Compound, System, Theory, H-P distance at the transition state (a bond that the reaction forms) [Å], Si-In distance at the transition state (a bond that the reaction forms) [Å], Si-H distance at the transition state (a bond that the reaction breaks) [Å], Lower bound on the transition state's imaginary frequency [cm-1]
otherwise uncovered (110) surface of InP, "reaction SiH3* → SiH2* + H* (decomposition of an adsorbed fragment; the group's H moves to a surface P atom that is three or more bonds from its site, and its Si atom bonds to a surface In atom that is two bonds from its site) at two bonded surface atoms (In-SiH3 and P-H), surface cell area 1.47 nm²", r2SCAN+rVV10, 1.70, 3.12, 1.85, 798